Computed values

- Pt2ZnAl2Si in No. 115: GGA-PBEsol phonon-limited resistivity at 300 K along the best direction 12.80 μΩ cm, ratio of the highest to the lowest resistivity by direction 1.43, phonon-limited resistivity at 77 K by Ziman's formula 2.48 μΩ cm, rise of the phonon-limited resistivity with temperature at 300 K 0.36 % per K, Drude lifetime of the electrons at 300 K 7.8 fs, plasma energy in PBEsol 6.64 eV
- SrCuH3 in Pm-3m: GGA-PBEsol phonon-limited resistivity at 300 K along the best direction 47.81 μΩ cm, ratio of the highest to the lowest resistivity by direction 1.00, phonon-limited resistivity at 77 K by Ziman's formula 1.55 μΩ cm, rise of the phonon-limited resistivity with temperature at 300 K 0.588 % per K, Drude lifetime of the electrons at 300 K 13.2 fs, plasma energy in PBEsol 2.79 eV
- CaNi3Zn2 in No. 191: r²SCAN phonon-limited resistivity at 300 K along the best direction 5.12 μΩ cm, ratio of the highest to the lowest resistivity by direction 4.97, phonon-limited resistivity at 77 K by Ziman's formula in r2SCAN 1.78 μΩ cm, rise of the phonon-limited resistivity with temperature at 300 K in r2SCAN 0.359 % per K, Drude lifetime of the electrons at 300 K in r2SCAN 19.0 fs, plasma energy in r2SCAN 4.85 eV
- CaN2 in I4/mmm: GGA-PBEsol phonon-limited resistivity at 300 K along the best direction 10.25 μΩ cm, ratio of the highest to the lowest resistivity by direction 1.92, phonon-limited resistivity at 77 K by Ziman's formula 1.41 μΩ cm, rise of the phonon-limited resistivity with temperature at 300 K 0.41 % per K, Drude lifetime of the electrons at 300 K 10.1 fs, plasma energy in PBEsol 5.68 eV
- ZrMnCoNi in No. 216: GGA-PBEsol phonon-limited resistivity at 300 K along the best direction 32.51 μΩ cm, mean spin polarisation of a current that phonons alone scatter 16 %, size of the mean spin polarisation of a current that phonons alone scatter 16 %, largest spin polarisation along any direction of a current that phonons alone scatter 16 %
- Li2Pt3 in R-3m: r²SCAN phonon-limited resistivity at 300 K along the best direction 3.49 μΩ cm, ratio of the highest to the lowest resistivity by direction 66.72, phonon-limited resistivity at 77 K by Ziman's formula in r2SCAN 0.93 μΩ cm, rise of the phonon-limited resistivity with temperature at 300 K in r2SCAN 0.355 % per K, Drude lifetime of the electrons at 300 K in r2SCAN 17.1 fs, plasma energy in r2SCAN 7.42 eV
- K2Cd2SnAs in P4mm: GGA-PBEsol phonon-limited resistivity at 300 K along the best direction 20.06 μΩ cm, ratio of the highest to the lowest resistivity by direction 23.20, phonon-limited resistivity at 77 K by Ziman's formula 6.52 μΩ cm, rise of the phonon-limited resistivity with temperature at 300 K 0.34 % per K, Drude lifetime of the electrons at 300 K 15.2 fs, plasma energy in PBEsol 3.30 eV
- Th3RhAl3Si2 in No. 189: GGA-PBEsol phonon-limited resistivity at 300 K along the best direction 41.82 μΩ cm, ratio of the highest to the lowest resistivity by direction 1.31, phonon-limited resistivity at 77 K by Ziman's formula 7.94 μΩ cm, rise of the phonon-limited resistivity with temperature at 300 K 0.365 % per K, Drude lifetime of the electrons at 300 K 10.0 fs, plasma energy in PBEsol 3.13 eV
- MgHfH4 in No. 166: GGA-PBEsol phonon-limited resistivity at 300 K along the best direction 10.45 μΩ cm, ratio of the highest to the lowest resistivity by direction 10.12, phonon-limited resistivity at 77 K by Ziman's formula 2.15 μΩ cm, rise of the phonon-limited resistivity with temperature at 300 K 0.44 % per K, Drude lifetime of the electrons at 300 K 16.3 fs, plasma energy in PBEsol 4.49 eV
- CaF (calcium monofluoride) in No. 129: GGA-PBEsol phonon-limited resistivity at 300 K along the best direction 4.75 μΩ cm, ratio of the highest to the lowest resistivity by direction 61.95, phonon-limited resistivity at 77 K by Ziman's formula 0.99 μΩ cm, rise of the phonon-limited resistivity with temperature at 300 K 0.374 % per K, Drude lifetime of the electrons at 300 K 60.1 fs, plasma energy in PBEsol 3.39 eV
- TcRh2 in No. 164: GGA-PBEsol phonon-limited resistivity at 300 K along the best direction 7.15 μΩ cm, ratio of the highest to the lowest resistivity by direction 2.63, phonon-limited resistivity at 77 K by Ziman's formula 1.11 μΩ cm, rise of the phonon-limited resistivity with temperature at 300 K 0.373 % per K, Drude lifetime of the electrons at 300 K 8.1 fs, plasma energy in PBEsol 8.17 eV
- ordered Ta0.5Nb0.5B2 in No. 191: GGA-PBEsol phonon-limited resistivity at 300 K along the best direction 9.14 μΩ cm, ratio of the highest to the lowest resistivity by direction 1.02, phonon-limited resistivity at 77 K by Ziman's formula 0.98 μΩ cm, rise of the phonon-limited resistivity with temperature at 300 K 0.44 % per K, Drude lifetime of the electrons at 300 K 7.1 fs, plasma energy in PBEsol 8.64 eV
- PdAu in No. 166: r²SCAN phonon-limited resistivity at 300 K along the best direction 3.40 μΩ cm
- CaRuGe in No. 129: GGA-PBEsol phonon-limited resistivity at 300 K along the best direction 39.90 μΩ cm, ratio of the highest to the lowest resistivity by direction 4.66, phonon-limited resistivity at 77 K by Ziman's formula 8.73 μΩ cm, rise of the phonon-limited resistivity with temperature at 300 K 0.36 % per K, Drude lifetime of the electrons at 300 K 18.6 fs, plasma energy in PBEsol 2.21 eV
- B2 ScIr: GGA-PBEsol phonon-limited resistivity at 300 K along the best direction 3.21 μΩ cm, ratio of the highest to the lowest resistivity by direction 1.00, phonon-limited resistivity at 77 K by Ziman's formula 0.52 μΩ cm, rise of the phonon-limited resistivity with temperature at 300 K 0.37 % per K, Drude lifetime of the electrons at 300 K 110.4 fs, plasma energy in PBEsol 3.71 eV
- MgPdAg in P4mm: GGA-PBEsol phonon-limited resistivity at 300 K along the best direction 3.28 μΩ cm, ratio of the highest to the lowest resistivity by direction 1.34, phonon-limited resistivity at 77 K by Ziman's formula 0.72 μΩ cm, rise of the phonon-limited resistivity with temperature at 300 K 0.36 % per K, Drude lifetime of the electrons at 300 K 28.1 fs, plasma energy in PBEsol 6.64 eV
- NaSn5 in No. 113: r²SCAN phonon-limited resistivity at 300 K along the best direction 26.99 μΩ cm
- SrCd2Ge2 in No. 139: GGA-PBEsol phonon-limited resistivity at 300 K along the best direction 35.74 μΩ cm, ratio of the highest to the lowest resistivity by direction 1.59, phonon-limited resistivity at 77 K by Ziman's formula 10.00 μΩ cm, rise of the phonon-limited resistivity with temperature at 300 K 0.34 % per K, Drude lifetime of the electrons at 300 K 5.2 fs, plasma energy in PBEsol 4.47 eV
- ScAu2 in No. 139: r²SCAN phonon-limited resistivity at 300 K along the best direction 9.61 μΩ cm
- FeSi-type ZrSb: GGA-PBEsol phonon-limited resistivity at 300 K along the best direction 20.10 μΩ cm, ratio of the highest to the lowest resistivity by direction 1.00, phonon-limited resistivity at 77 K by Ziman's formula 3.04 μΩ cm, rise of the phonon-limited resistivity with temperature at 300 K 0.36 % per K, Drude lifetime of the electrons at 300 K 16.9 fs, plasma energy in PBEsol 3.80 eV
- YCu2Ge2 in No. 139: GGA-PBEsol phonon-limited resistivity at 300 K along the best direction 12.06 μΩ cm, ratio of the highest to the lowest resistivity by direction 1.04, phonon-limited resistivity at 77 K by Ziman's formula 2.09 μΩ cm, rise of the phonon-limited resistivity with temperature at 300 K 0.359 % per K, Drude lifetime of the electrons at 300 K 16.4 fs, plasma energy in PBEsol 4.91 eV
- YTcSi in No. 129: GGA-PBEsol phonon-limited resistivity at 300 K along the best direction 41.01 μΩ cm, ratio of the highest to the lowest resistivity by direction 3.74, phonon-limited resistivity at 77 K by Ziman's formula 8.71 μΩ cm, rise of the phonon-limited resistivity with temperature at 300 K 0.37 % per K, Drude lifetime of the electrons at 300 K 10.1 fs, plasma energy in PBEsol 2.99 eV
- ThPaPt4 in No. 107: GGA-PBEsol phonon-limited resistivity at 300 K along the best direction 5.86 μΩ cm, ratio of the highest to the lowest resistivity by direction 2.61, phonon-limited resistivity at 77 K by Ziman's formula 1.42 μΩ cm, rise of the phonon-limited resistivity with temperature at 300 K 0.348 % per K, Drude lifetime of the electrons at 300 K 57.3 fs, plasma energy in PBEsol 3.40 eV
- Li2MgGa in No. 216: GGA-PBEsol phonon-limited resistivity at 300 K along the best direction 9.19 μΩ cm, ratio of the highest to the lowest resistivity by direction 1.00, resistivity at 300 K of a square wire 8 nm wide 23.0 μΩ cm, product of density and phonon-limited resistivity at 300 K 24.1 μΩ cm g/cm³
- ordered Zr0.5Ti1.5As in No. 123: r²SCAN phonon-limited resistivity at 300 K along the best direction 18.73 μΩ cm, ratio of the highest to the lowest resistivity by direction 3.77, phonon-limited resistivity at 77 K by Ziman's formula in r2SCAN 2.71 μΩ cm, rise of the phonon-limited resistivity with temperature at 300 K in r2SCAN 0.387 % per K, Drude lifetime of the electrons at 300 K in r2SCAN 16.6 fs, plasma energy in r2SCAN 3.45 eV
- Li4ZnAl3 in P-4m2: GGA-PBEsol phonon-limited resistivity at 300 K along the best direction 7.29 μΩ cm, ratio of the highest to the lowest resistivity by direction 1.02, phonon-limited resistivity at 77 K by Ziman's formula 0.70 μΩ cm, rise of the phonon-limited resistivity with temperature at 300 K 0.41 % per K, Drude lifetime of the electrons at 300 K 22.4 fs, plasma energy in PBEsol 5.46 eV
- Zr2BS MAX phase: GGA-PBEsol phonon-limited resistivity at 300 K along the best direction 23.98 μΩ cm, ratio of the highest to the lowest resistivity by direction 3.72, phonon-limited resistivity at 77 K by Ziman's formula 3.11 μΩ cm, rise of the phonon-limited resistivity with temperature at 300 K 0.42 % per K, Drude lifetime of the electrons at 300 K 9.7 fs, plasma energy in PBEsol 4.00 eV
- CrB-type yttrium monosilicide: r²SCAN phonon-limited resistivity at 300 K along the best direction 11.60 μΩ cm, ratio of the highest to the lowest resistivity by direction 6.25, phonon-limited resistivity at 77 K by Ziman's formula in r2SCAN 2.67 μΩ cm, rise of the phonon-limited resistivity with temperature at 300 K in r2SCAN 0.39 % per K, Drude lifetime of the electrons at 300 K in r2SCAN 14.4 fs, plasma energy in r2SCAN 3.79 eV
- LaNi2Rh2Si in Cmmm: GGA-PBEsol phonon-limited resistivity at 300 K along the best direction 15.60 μΩ cm, ratio of the highest to the lowest resistivity by direction 1.48, phonon-limited resistivity at 77 K by Ziman's formula 3.24 μΩ cm, rise of the phonon-limited resistivity with temperature at 300 K 0.36 % per K, Drude lifetime of the electrons at 300 K 11.8 fs, plasma energy in PBEsol 4.66 eV
- ordered Hf0.5Zr0.5 in No. 187: GGA-PBEsol phonon-limited resistivity at 300 K along the best direction 29.81 μΩ cm, ratio of the highest to the lowest resistivity by direction 1.12, phonon-limited resistivity at 77 K by Ziman's formula 5.80 μΩ cm, rise of the phonon-limited resistivity with temperature at 300 K 0.35 % per K, Drude lifetime of the electrons at 300 K 10.0 fs, plasma energy in PBEsol 3.90 eV
- NiAs-type cobalt monoantimonide: GGA-PBEsol phonon-limited resistivity at 300 K along the best direction 8.73 μΩ cm, ratio of the highest to the lowest resistivity by direction 1.92, phonon-limited resistivity at 77 K by Ziman's formula 1.68 μΩ cm, rise of the phonon-limited resistivity with temperature at 300 K 0.36 % per K, Drude lifetime of the electrons at 300 K 15.6 fs, plasma energy in PBEsol 5.50 eV
- SrPd3In2 in No. 183: GGA-PBEsol phonon-limited resistivity at 300 K along the best direction 3.51 μΩ cm, ratio of the highest to the lowest resistivity by direction 7.66, phonon-limited resistivity at 77 K by Ziman's formula 1.68 μΩ cm, rise of the phonon-limited resistivity with temperature at 300 K 0.35 % per K, Drude lifetime of the electrons at 300 K 26.6 fs, plasma energy in PBEsol 4.69 eV